KCr2F7 [Imma] | PET-OMat, harmonic, on a structure that the potential relaxed and DFT didn't | lowest optical phonon at Γ (negative if imaginary) by a learned potential 47 cm⁻¹ | highest phonon at Γ without the LO shift by a learned potential 598 cm⁻¹ | lowest phonon among the waves that double the cell (negative if imaginary) by a learned potential -10 cm⁻¹ | top of the phonon spectrum by a learned potential 644 cm⁻¹
Ba2PbTiO6 [Fm-3m] | HSE06 with spin-orbit coupling | excess of the least direct gap over the band gap by HSE06 with spin-orbit coupling 0.06 eV | narrowing of HSE06's band gap by spin-orbit coupling -0.02 eV
LiVBr4 [P21/c] | r2SCAN+U+rVV10 | largest atomic moment 1.87 μB | magnetisation 0.16 T | lead of parallel spins over the best other order 1 meV per magnetic atom
Hf2Fe2SbTe [P-4m2] | GGA-PBE | volume 18.8 Å³ per atom